First-principles data

| crystal | symmetry | method | remark | result |
|---|---|---|---|---|
| dicalcium ferrite | R3̄m | r2SCAN+U | - | shear elastic modulus 57 GPa; Young's modulus of elasticity 151 GPa |
| ordered In₀.₇₅Ga₀.₂₅P | I4̄2m | HSE06 | - | E_form -0.37 eV per atom |
| Sc₃Zr₄Pd₄ intermetallic | I4/mmm | r²SCAN | the magnetic order is undecided | largest atom-resolved magnetic moment 0.39 μ_B; magnetisation μ0M 0.09 T; Fermi-level spin polarization magnitude 17 %; energy of the lowest non-ferromagnetic order relative to the ferromagnetic state 0.0 meV per magnetic atom |
| tungsten diboride(101̄1) | R3̄m | r²SCAN | - | specific surface energy 2.91 J m-2 |